r2SCAN gives ScNiGa (P63/mmc) a DOS near EF (about ±0.2 eV) of 0.466 states/eV per atom, a direction-averaged Drude plasma frequency of 4.974 eV, a Drude ħω_p (ab-plane component) of 4.463 eV, an ωp ∥ c of 5.865 eV, a directionally averaged resistivity–mean free path product of 11.30 10⁻¹⁶ Ω m² and a basal-plane ρλ of 14.24 10⁻¹⁶ Ω m².
PBEsol predicts that CaSnPbTe3 (Imm2) (remark: without LO-TO splitting) has a maximum zone-center phonon frequency (no LO-TO splitting) of 167 cm^-1.
PBEsol gives Bi2Zr2Sc4ON (I4/mmm) a calculated energy band gap of 0.00 eV.
r2SCAN predicts that Li2KF3 (Immm) ((010) plane strained biaxially by -1.6%) has a frequency of the lowest Γ-point optical mode (negative values denote imaginary frequencies) of 129.9 cm^-1.
r2SCAN+D4 gives ordered Sr0.25Ca0.75O (Pm-3m) a static k value of 17.9.
r2SCAN gives MgZn3Si4As8 (P1) a cell volume per atom of 22.0 A^3/atom.
mTASK gives Al5NAsP2Sb (Cm) (remark: doubtful: the gap is so narrow that the bands may be inverted) a directionally averaged hole effective mass (harmonic mean) of 0.289 m_e.
PET-MAD-S 1.6 (machine-learned potential) predicts that ordered PbGe0.25Sn0.75 (Cmm2) (+3.6% strain along the [001] axis, no transverse cell relaxation) has a frequency of the lowest Γ-point optical mode (negative values denote imaginary frequencies) of 25.53 cm^-1.
DSH predicts that IrCaLiH6 (F-43m) has a calculated direct band gap of 6.347 eV.
PBEsol predicts that CdBe3S2Se2 (R3m) has a second-order elastic constant C13 of 41.31 GPa, a second-order elastic constant C33 of 178.6 GPa, a second-order elastic constant C44 of 31.27 GPa, a Voigt-Reuss-Hill Poisson ratio ν_VRH of 0.278, a longitudinal sound speed in the polycrystalline material of 5.471 km/s and a transverse elastic wave velocity in the polycrystal of 3.034 km/s.
optPBE-vdW gives Al2CdZnAs2O2 (P2_1) a cell volume per atom of 18.4 A^3/atom.
LDA predicts that GaGeP (P3m1) has a cell volume per atom of 20.8 A^3/atom.
r2SCAN predicts that Ni2PdIrSi2 (P4mm) has a DOS near EF (about ±0.2 eV) of 0.343 states/eV per atom.
revPBE0+SOC predicts that Ga6InP7 (R3m) has a calculated energy band gap of 2.67 eV.
PBEsol gives VTi3C2As2 (P3m1) a cell volume per atom of 12.5 A^3/atom.
r2SCAN predicts that Mn3Nb2Sc (P4/mmm) (external pressure of 4 GPa) has a calculated energy band gap of 0.00 eV.